Computed values

Within DFT (r2SCAN), CsZr28Se30 in P-6, no. 174 is found to have a crystal density of 6.72 g cm⁻³, a decomposition energy ΔEd (compound minus competing phases) of 29 meV/atom, an atomization energy per atom of 5.54 eV/atom and a total density of states (TDOS) at EF of 0.13 per eV per atom.
Mg15BeSi16As24P8 in P1, no. 1 was studied in r²SCANh, where its crystal density equals 3.33 g cm⁻³ and its decomposition energy ΔEd (compound minus competing phases) equals 14 meV/atom.
TbCuSi in P63/mmc, no. 194 was studied in DFT (r2SCAN), where its crystal density equals 7.43 g cm⁻³, its decomposition energy ΔEd (compound minus competing phases) equals -62 meV/atom and its total density of states (TDOS) at EF equals 0.39 per eV per atom.
Within DFT (r2SCAN), Li20Al4H7F25 in R3, no. 146 is found to have a crystal density of 2.30 g cm⁻³, a decomposition energy ΔEd (compound minus competing phases) of 23 meV/atom and an atomization energy per atom of 4.23 eV/atom.
Within DFT (r2SCAN), Mg3AgB4 in P-6m2, no. 187 is found to have a crystal density of 3.94 g cm⁻³, a decomposition energy ΔEd (compound minus competing phases) of 30 meV/atom, an atomization energy per atom of 4.25 eV/atom and a total density of states (TDOS) at EF of 0.21 per eV per atom.
HfTi2Al in Cmcm, no. 63 was studied in DFT (r2SCAN), where its crystal density equals 6.99 g cm⁻³, its atomization energy per atom equals 5.10 eV/atom and its total density of states (TDOS) at EF equals 0.356 per eV per atom.
PbNi2Re2TeO14 in P3, no. 143 was studied in r²SCAN+U+rVV10, where its crystal density equals 6.38 g cm⁻³.
Sc3GaO6 in R-3 was studied in DFT (r2SCAN), where its crystal density equals 4.39 g cm⁻³, its decomposition energy ΔEd (compound minus competing phases) equals 11 meV/atom and its atomization energy per atom equals 6.60 eV/atom.
calcium orthotellurate (Ca3TeO6) in R3, no. 146 was studied in DFT (r2SCAN), where its crystal density equals 4.28 g cm⁻³, its decomposition energy ΔEd (compound minus competing phases) equals 32 meV/atom and its atomization energy per atom equals 5.15 eV/atom.
Within DFT (r2SCAN), BaAc2Al2TiO9 in P63/mmc, no. 194 is found to have a crystal density of 7.63 g cm⁻³, a decomposition energy ΔEd (compound minus competing phases) of 30 meV/atom and an atomization energy per atom of 6.61 eV/atom.
CuAl2VN4 in I-42m was studied in DFT (r2SCAN), where its crystal density equals 4.37 g cm⁻³, its decomposition energy ΔEd (compound minus competing phases) equals 136 meV/atom and its atomization energy per atom equals 5.38 eV/atom.
Hf2WC3 in C2/m, no. 12 was studied in DFT (r2SCAN), where its crystal density equals 13.75 g cm⁻³, its decomposition energy ΔEd (compound minus competing phases) equals 83 meV/atom, its atomization energy per atom equals 7.96 eV/atom and its total density of states (TDOS) at EF equals 0.27 per eV per atom.